a wurtzite AlN(0001) capacitor with short-circuited Pt(111) electrodes (8 cation planes thick, fcc Pt strained to fit the film, abrupt single-domain model, with 1 N removed and 1 O added for each outermost cation at its top interface, polarized away from the top interface, planes counted from the interface that the polarization points away from) was studied in r2SCAN+rVV10 (remark: not checked against measurements; an electrode reconstructed), where its polar cation–anion off-centring along the film normal in cation layer 8 equals 0.64 angstrom.